Task: estimate the GGA-PBE result for BaSc2O4 (P21/m).
Answer: calculated minimum direct band gap 3.60 eV

Q: What does GGA-PBEsol give for CrCaNaF6 (No. 182)?
A: The calculated minimum direct band gap is 2.39 eV.